Simulation summary

Task: estimate the r2SCAN result for tetragonal CrRh4CuAl2 in P4/mmm, no. 123.
Answer: average Bader charge of Cr 1.00 e, average Bader charge of Rh -1.28 e, average Bader charge of Cu 0.16 e and average Bader charge of Al 1.98 e

Task: estimate the r2SCAN result for rhombohedral FePt2Au in R-3m, no. 166.
Answer: average Bader charge of Fe 0.75 e, average Bader charge of Pt -0.37 e and average Bader charge of Au -0.02 e

Q: What does r2SCAN+rVV10 give for tetragonal C2H12Cl4N4O2OsS2 in P-4, no. 81?
A: The average Bader charge of Os is 1.30 e, the average Bader charge of C is 1.16 e, the average Bader charge of O is -1.24 e, the average Bader charge of N is -1.31 e, the average Bader charge of H is 0.54 e and the average Bader charge of S is -0.03 e.

Q: What does r2SCAN+rVV10 give for monoclinic C7H5O2I in P21, no. 4?
A: The average Bader charge of C is 0.19 e, the average Bader charge of H is 0.21 e, the average Bader charge of O is -1.21 e and the average Bader charge of I is 0.09 e.

Task: estimate the r2SCAN+U result for α-Sr2VO4 in I4/mmm, no. 139.
Answer: average Bader charge of Sr 1.59 e, average Bader charge of V 2.19 e and average Bader charge of O -1.34 e

Q: What does r2SCAN give for monoclinic sodium cuprate(III) (NaCuO2) in C2/m, no. 12?
A: The average Bader charge of Na is 0.88 e, the average Bader charge of Cu is 1.26 e and the average Bader charge of O is -1.07 e.

Q: What does r2SCAN give for tetragonal FeNiCu in P4/nmm, no. 129?
A: The average Bader charge of Fe is 0.18 e, the average Bader charge of Ni is -0.19 e and the average Bader charge of Cu is 0.01 e.

Task: estimate the r2SCAN result for Y2In2Al in P4/mbm.
Answer: average Bader charge of Y 1.52 e, average Bader charge of In -1.47 e and average Bader charge of Al -0.08 e

Q: What does r2SCAN+rVV10 give for triclinic C8H3Br2NO2 in P-1, no. 2?
A: The average Bader charge of C is 0.37 e, the average Bader charge of H is 0.27 e, the average Bader charge of O is -1.21 e, the average Bader charge of N is -1.33 e and the average Bader charge of Br is -0.01 e.

Q: What does r2SCAN give for tetragonal lanthanum aluminate (LaAlO3) in I4/mcm, no. 140?
A: The average Bader charge of La is 2.15 e, the average Bader charge of Al is 2.59 e and the average Bader charge of O is -1.58 e.

Q: What does r2SCAN give for LaCo3Ga2 in P6/mmm?
A: The average Bader charge of La is 1.35 e, the average Bader charge of Co is -0.35 e and the average Bader charge of Ga is -0.14 e.

Task: estimate the r2SCAN result for Ba3Zn2In in P4/mmm.
Answer: average Bader charge of Ba 1.06 e, average Bader charge of Zn -1.03 e and average Bader charge of In -1.14 e

Task: estimate the r2SCAN+rVV10 result for C4H8N2O5 in Pnma.
Answer: average Bader charge of C 1.26 e, average Bader charge of H 0.49 e, average Bader charge of O -1.25 e and average Bader charge of N -1.36 e

Q: What does r2SCAN give for tetragonal CeRu2Si2 in I4/mmm, no. 139?
A: The average Bader charge of Ce is 1.59 e, the average Bader charge of Ru is -1.02 e and the average Bader charge of Si is 0.22 e.

Task: estimate the r2SCAN result for monoclinic Na2Ca4ZrNbSi4O17F in P21, no. 4.
Answer: average Bader charge of Na 0.89 e, average Bader charge of Ca 1.64 e, average Bader charge of Zr 2.76 e, average Bader charge of Nb 2.86 e, average Bader charge of Si 3.32 e and average Bader charge of O -1.55 e

Q: What does r2SCAN give for orthorhombic NbFeGe in Amm2, no. 38?
A: The average Bader charge of Nb is 1.05 e, the average Bader charge of Fe is 0.00 e and the average Bader charge of Ge is -1.04 e.

Task: estimate the r2SCAN result for tetragonal MnPd9Zn2 in P4/mmm, no. 123.
Answer: average Bader charge of Mn 0.98 e, average Bader charge of Pd -0.24 e and average Bader charge of Zn 0.57 e

Task: estimate the r2SCAN+U result for Tl-2212 (Tl-2212).
Answer: average Bader charge of Tl 1.45 e, average Bader charge of Ba 1.55 e, average Bader charge of Ca 1.59 e, average Bader charge of Cu 1.06 e and average Bader charge of O -1.21 e

Task: estimate the r2SCAN result for CaZn3Al4 in P4/mmm.
Answer: average Bader charge of Ca 1.39 e, average Bader charge of Zn -1.71 e and average Bader charge of Al 0.94 e

Task: estimate the r2SCAN result for cubic HoPtSb in F-43m, no. 216.
Answer: average Bader charge of Ho 1.67 e, average Bader charge of Pt -1.45 e and average Bader charge of Sb -0.22 e

Task: estimate the r2SCAN result for monoclinic ZrTiC in C2/m, no. 12.
Answer: average Bader charge of Zr 1.18 e, average Bader charge of Ti 1.08 e and average Bader charge of C -2.26 e

Task: estimate the r2SCAN result for orthorhombic TiIr6Zn5 in Immm, no. 71.
Answer: average Bader charge of Ti 1.65 e, average Bader charge of Ir -0.77 e and average Bader charge of Zn 0.59 e

Task: estimate the r2SCAN result for rhombohedral KBOC (K3B6O10Cl) in R3m, no. 160.
Answer: average Bader charge of K 0.87 e, average Bader charge of B 2.44 e, average Bader charge of O -1.64 e and average Bader charge of Cl -0.85 e

Q: What does r2SCAN+rVV10 give for triclinic C6H2Cl3NO2 in P-1, no. 2?
A: The average Bader charge of C is 0.13 e, the average Bader charge of H is 0.16 e, the average Bader charge of O is -0.48 e, the average Bader charge of N is 0.38 e and the average Bader charge of Cl is -0.17 e.